DFT results

- Mg,Mo-codoped polar orthorhombic ZrO2 (Pca2₁) with 6.25% Mg and 6.25% Mo on the cation sites, relaxed lattice parameters and positions (zero stress), one Zr28Mg2Mo2O64 SQS, no configurational averaging: r²SCAN+rVV10 effective number of nearest neighbors of Mg 6.1, mean interatomic distance from Mg to its bonded neighbors 2.140 Å, effective number of nearest neighbors of Zr 6.6, mean interatomic distance from Zr to its bonded neighbors 2.138 Å, effective number of nearest neighbors of Mo 6.0, mean interatomic distance from Mo to its bonded neighbors 1.953 Å
- the reaction Ni(tmeda)Cl2* → Ni(tmeda)Cl* + Cl* on Al-terminated NiAl(100), tmeda: tetramethylethylenediamine: optB88-vdW//rev-vdW-DF2 (remark: this method puts whole depositions too far uphill) reaction energy with each species adsorbed separately -0.30 eV
- β-Si3N4(0001) with 6.0 Si-H and 6.0 NH per nm², etch step (*N)2(*NH)SiH + H2O(g) → (*N)2(*NH)Si(OH) + H2(g) (H2O replacing H), 1.50 nm² cell: r²SCAN+rVV10 Si-O distance at the transition state (a bond that the reaction forms) 1.82 Å, H-H distance at the transition state (a bond that the reaction forms) 1.14 Å, scissile O–H bond length in the transition structure 1.12 Å, scissile Si–H bond length in the transition structure 1.77 Å, transition-state imaginary frequency ν‡ (lower limit) 1093 cm-1
- first TS of acid hydrolysis of the Ge–O bond of Ge(OH)3–OGe(OH)3 (GeO2 cluster model) with H3O⁺ in aqueous solution, 1 further explicit water, etchant at 1 mol/L, associative path; at this point: Ge-O forms: ωB97M-V/SMD//B3LYP-D4 Ge–O(leaving group) Wiberg bond index 0.73, IAO charge on the central Ge atom 1.79 e, partial charge on the leaving oxygen from intrinsic atomic orbital analysis -0.93 e, Wiberg index for the partially formed Ge-O bond 0.09
- initially bare 4H-SiC(11-20), after adsorbing 0.9 O per nm², removal of one surface atom as Si(g), 1.07 nm² cell: HSE06//r²SCAN+rVV10 (remark: not checked against measurements; a rebuilt layer, which a real surface needn't reach; an upper bound; this coverage is unstable against its neighbours, or a lower structure was missed) energy of removal at the most favourable site found, using surface ligands where any are needed 7.34 eV
- clean rutile GeO2(110), ordered monolayer of the amine C12H27N (R-NH2 → RNH2*, R = dodecyl), 3.74 molecules/nm², 2 per cell: rev-vdW-DF2 (remark: this kind of calculation missed its lab check; sensitive to the slab's thickness; such tilts were far too large) mean polar angle of the tail axes w.r.t. the surface normal 46 deg
- C interstitial at the asymmetric Σ27 (1 -4 1)/(-11 -4 5) grain boundary in bcc W (θ = 35.4°), MLFF-screened site, rank 26 out of 77 counting from the most stable, areal solute concentration 0.78 atoms/nm²: r2SCAN meta-GGA closest C-W approach 2.05 Å, QTAIM (Bader) atomic charge of the C solute -1.50 e, carbon solute atomic volume from Voronoi tessellation 11.1 Å³
- Ge(100)-(2×1), with one Cl on each dimer atom, band of the Ge-Cl stretch of Cl bonded to Ge (8 modes per cell), 1.3 nm² cell: GGA-PBEsol average length of the stretching bonds 2.153 Å
- fluorinated wurtzite ZnO(0001), with 5.6 bridging F per nm², recoil ejection of O from the surface, single trajectory, O bonded to 4 Zn atoms of the slab and 1.69 Å lower than the highest atom, given 8.959 eV of kinetic energy along the outward normal, 1.08 nm² supercell, T = 0 K: r²SCAN molecular dynamics height of the O atom above its initial position at 5.26 fs 0.54 Å, height of the O atom above its initial position at 10.82 fs 1.07 Å, height of the O atom above its initial position at 15.9 fs 1.52 Å, height of the O atom above its initial position at 23.02 fs 2.03 Å, height of the O atom above its initial position at 32.09 fs 2.53 Å, height of the O atom above its initial position at 43.14 fs 3.01 Å
- AlN (10-10) face with all top aluminum sites singly occupied by OH and all top nitrogen sites singly occupied by hydrogen, In atom (in C2H6In; bonded to 2 C, and to 2 O of the surface) of the adsorbed product of the step O-H* + InMe3 → O-InMe2* + CH4, surface coverage 1.08 nm⁻²: r²SCAN+rVV10 (remark: the surface is metastable, as it has a lower form; the product may have lower forms) shortest In–C bond length 2.15 Å, max. In-C bond distance 2.16 Å, shortest adsorbate–surface In–O distance 2.07 Å, largest In(adsorbate)–O(surface) bond distance 2.32 Å, height above the topmost non-hydrogen atom of the adsorbate-free surface 1.5 Å
- sandwich of non-crystalline Al2O3 between TiN(001) slabs (oxygen content raised by 5.2 atoms per nm²), Ti atom (bonded to 5 O at 1.75 to 2.18 Å and 1 N at 2.06 Å; bonded to the added O; 1.9 Å into the amorphous Al2O3 from the electrode's outer plane) at interstitial O (1.7 Å into the amorphous Al2O3 from the electrode's outer plane) in a stack: r2SCAN meta-GGA (remark: one small model of the interface; the stack has a lower, rebuilt form; includes a wider rearrangement of the stack; atoms move off their sites) ground-state QTAIM charge of Ti 2.27 e, screening charge (electrons gained) on the core-hole atom in bands within roughly 1 eV of E_F 0.94
- bare Mo(110) surface, surface Mo atom (bonded to 10 Mo, and to 2 C of the adsorbate; 0.1 Å above the adsorbate-free surface's top heavy atom; one of 3 alike) beside the adsorbed product of the step CoCp2 → Co(C5H5)* + C5H5*, surface coverage 0.89 nm⁻²: r²SCAN+rVV10 (remark: the product may have lower forms) smallest bond length d(Mo–Mo) 2.70 Å, length of the longest molybdenum–molybdenum bond 3.24 Å, smallest r(Mo–C) to the adsorbed species 2.38 Å, max. Mo-C bond length (substrate-adsorbate) 2.55 Å